Simulation summary

Within binary-encounter-Bethe (BEB) theory on G0W0 levels//ωB97X-D3(BJ), gaseous HfH2F2 (name: difluorodihydridohafnium) (remark: not checked against measurements) is found to have a total electron-impact ionization cross section Q_ion(12 eV) of 0.0761 Å², a total electron-impact ionization cross section Q_ion(15 eV) of 0.756 Å², a total electron-impact ionization cross section Q_ion(20 eV) of 2.33 Å², a total electron-impact ionization cross section Q_ion(30 eV) of 4.57 Å², a total electron-impact ionization cross section Q_ion(50 eV) of 6.46 Å² and a total electron-impact ionization cross section Q_ion(70 eV) of 7.10 Å².

Within binary-encounter-Bethe (BEB) theory on Hartree-Fock orbitals with an ωB97M-V threshold, gaseous GeMe3(CF3) (name: trimethyl(trifluoromethyl)germane) (remark: not checked against measurements; its ionization threshold is unsure) is found to have a total electron-impact ionization cross section Q_ion(12 eV) of 0.124 Å² and a total electron-impact ionization cross section Q_ion(15 eV) of 0.955 Å².

Within binary-encounter-Bethe (BEB) theory on G0W0 levels//ωB97X-D3(BJ), gaseous SiMe3(OMe) (name: methoxytrimethylsilane) (remark: not checked against measurements) is found to have a total electron-impact ionization cross section Q_ion(12 eV) of 0.356 Å², a total electron-impact ionization cross section Q_ion(15 eV) of 1.84 Å², a total electron-impact ionization cross section Q_ion(20 eV) of 5.92 Å², a total electron-impact ionization cross section Q_ion(30 eV) of 11.8 Å², a total electron-impact ionization cross section Q_ion(50 eV) of 16.6 Å² and a total electron-impact ionization cross section Q_ion(70 eV) of 17.6 Å².

Within binary-encounter-Bethe (BEB) theory on G0W0 levels//ωB97X-D3(BJ), gaseous BF3(PMe3) (name: trifluoro(trimethylphosphine)boron) (remark: not checked against measurements) is found to have a total electron-impact ionization cross section Q_ion(12 eV) of 0.128 Å², a total electron-impact ionization cross section Q_ion(15 eV) of 0.769 Å², a total electron-impact ionization cross section Q_ion(20 eV) of 4.02 Å², a total electron-impact ionization cross section Q_ion(30 eV) of 9.74 Å², a total electron-impact ionization cross section Q_ion(50 eV) of 15.1 Å² and a total electron-impact ionization cross section Q_ion(70 eV) of 16.8 Å².